DFT results

According to GGA-PBEsol, the (11-20) surface of CoAg (P-6m2) (6.7 Å film) has a density of states within about 0.2 eV of the Fermi level of 1.194 states/eV per atom, a spin polarisation near the Fermi level of -73.32 % and a largest spin moment on one atom of 1.831 μB.